gas-phase reaction CH3C(CH3)NC(CH3)O → CH3C(CH3)NCO + CH3; rev-vdW-DF2//PBE0-D3(BJ); enthalpy of reaction at 298 K 288.6 kJ mol⁻¹
monoclinic HfO2, N–Sr complex (N(O)–Sr(Hf)), charge +3, at a 3-fold site of O, C1 symmetry, local vibrational mode: the 2nd highest of 2, mainly a stretch of O-N; r2SCAN (remark: its lab check passed, but had no case like this); harmonic ¹⁴N → ¹⁵N isotope shift for the defect N atom -23.0 cm⁻¹; harmonic wavenumber shift Δν for ¹⁸O-for-¹⁶O substitution at one oxygen atom 1.28 Å from the defect's nitrogen -24.7 cm⁻¹
InGaZnO4 (amorphous, quench rate = 270 K/ps), In atom (bonded to 4 O and 1 H; to 5 O without the defect; 1.95 Å from the defect) at an O vacancy holding one H (charge +1; as H on metal; the missing O was bonded to 2 In and 1 Zn; nearest metals Zn at 1.9 Å, In at 2.1 Å, In at 2.3 Å, Ga at 3.2 Å and Ga at 3.3 Å); r2SCAN (remark: such values missed their lab check, which had only other elements; a learned potential made the glass); ¹¹⁵In quadrupolar coupling constant C_Q -171 MHz; electric-field-gradient (EFG) asymmetry η 0.71
O vacancy in the vicinity of the a-SiO2/a-HfO2 interface, at a depth of 0.3 Å in amorphous HfO2 from interface 1, with 1 Hf and 1 Si nearest neighbors, E_F = E_VBM of a-HfO2, relative to molecular O2; HSE06 (remark: one site in one model; a lower structure may be missing; not checked against measurements); E_form(q = +2) -0.92 eV
clean Si(001)-(2×1) surface, reaction H2O(g) → OH* + H* (dissociative adsorption) at the two atoms of one dimer (bare Si and bare Si), cell cross-section 2.36 nm² parallel to the surface; transition-state theory on HSE06-D3(BJ)//r2SCAN+rVV10 (remark: r2SCAN+rVV10 missed its lab check on barriers); log k (base 10, s⁻¹) referenced to the adsorbed state, T = 1000 °C 11.3
SiGe (F-43m) with P on 3.7% of the Si sites (8.7×10²⁰ cm⁻³), ordered alloy, periodic array of neutral dopants, at the undoped r2SCAN lattice, no spin-orbit coupling; LAK on r2SCAN geometries (remark: not checked against measurements); E_F − E_CBM of the pure host at equal electron concentration with a homogeneous compensating background charge 0.252 eV
α-Al2O3 (R-3c, #167), vacancy–H complex (V(O)–H(i)), charge -1, atom: Al with 1 H at 1.78 Å and 4 O at 1.92 to 2.14 Å, 1.4 Å from the defect; r2SCAN; net Bader charge on Al in the ground state 1.34 e; Bader charge difference Δq of Al (defective minus pristine crystal) -1.17 e
Cl-adsorbed Ru(0001) (θ = 1.3 Cl/nm², initially adsorbate-free surface), reaction 1/2 Cl2(g) → Cl(surface), simulation cell with a 0.76 nm² cross-section parallel to the surface; rev-vdW-DF2//r2SCAN+rVV10 (remark: r2SCAN+rVV10 missed its lab check); mean energy change of the reaction on going from zero to this coverage -2.55 eV
one In atom on free-standing monolayer 1H-MoTe2 with two Te vacancies, one in each face and as close as they can be; RPBE on r2SCAN+rVV10 geometries (remark: the same calculation in r2SCAN+rVV10 missed its lab check; the top is a crossing of two electronic states); saddle-point energy for passing through, measured from the free-atom limit -0.25 eV; energy relative to an adatom on the pristine sheet at the transition state for passing through 0.35 eV
N on O's site with added H near the interface of amorphous Al2O3 on amorphous InGaZn4O7, 6.4 Å into the amorphous InGaZn4O7 from interface 1; r2SCAN (remark: one site in one model; the glass itself may hold the carrier; includes a wider rearrangement of the stack; its depth differs with its charge; the same calculation in HSE06 missed its lab check); E_t − E_v (+4/+3), a-InGaZn4O7 0.11 eV; E_t − E_v (+3/0), a-InGaZn4O7 0.38 eV
rearranged form of amorphous Si3N4 with NH2 and NH, recoil ejection of Si(NH2) from the surface, kick along the outward normal to the group Si(NH2) as a whole, which has 3 Si-N bonds to the surface and whose Si lies 2.25 Å below the highest atom, 1.16 nm² cell at 0 K, one trajectory after a recoil of 15.18 eV; r2SCAN molecular dynamics (remark: a learned potential made the glass); normal translational energy of Si(NH2) at t = 132.42 fs 0.25 eV; normal translational energy of Si(NH2) at t = 186.79 fs 0.32 eV
ScAl7N8 (Cm), W on Al's site, an ordered alloy, on the 2a site with 4 N neighbours at a mean 1.91 Å; HSE06 (remark: spin-orbit coupling matters here, and is left out; less sure for a partly filled d or f shell; the host's gap may be too narrow); (+2/+3) defect level above the top of the valence band 1.72 eV; (+2/+3) defect level below the bottom of the conduction band 3.66 eV; (+1/+2) defect level above the top of the valence band 2.48 eV; (+1/+2) defect level below the bottom of the conduction band 2.90 eV; (0/+1) defect level above the top of the valence band 3.71 eV; (0/+1) defect level below the bottom of the conduction band 1.67 eV
amorphous SiO2 surface at a coverage of 4.1 OH per nm², O atom (in a molecule with no bond to the surface; bonded to C; accepting 2 H bonds from O) of intact adsorbed tBuCOOH, surface concentration Γ = 0.69 nm⁻²; r2SCAN ΔSCF on r2SCAN+rVV10 geometries (remark: not checked against measurements; one small patch, and a learned potential made the glass; the surface is metastable, as it has a lower form); core-level O 1s binding-energy shift (relative to O bonded to C in gaseous tBuCOOH) 0.27 eV; initial-state part of the O 1s shift (relative to O bonded to C in gaseous tBuCOOH) 1.22 eV; final-state (screening) part of the O 1s shift (relative to O bonded to C in gaseous tBuCOOH) -0.95 eV
LaGa2 (P6/mmm, #191), geometry optimized at the r²SCAN level; PBEsol (remark: the lattice has imaginary phonons at 295 K in one or more functionals); mean Fermi velocity v_F 5.22 ×10⁵ m/s
gaseous RuF2(OH)⁺, triplet, cation of: difluoro(hydroxo)ruthenium; r2SCAN-D4//ωB97X-D3(BJ) (remark: the singlet is spin-contaminated, so the true gap is probably about twice this); E_el(S = 0) − E_el(S = 1) 0.27 eV
clean CoSi2(111) with the surface stacking sequence Si/Co/Si, surface Co atom (bonded to 7 Si, and to Al of the adsorbate; 0.6 Å below the adsorbate-free surface's top heavy atom; one of 2 alike) beside reacted AlHMe2 (split into CH3Al (on Co and Si), H (on Co and Si) and CH3 (on Si)), surface concentration Γ = 0.91 nm⁻²; RPBE ΔSCF on r2SCAN+rVV10 geometries (remark: its lab check passed, but had no case like this; other products may be lower); ΔE_B(Co 2p3/2) relative to the substrate line -0.27 eV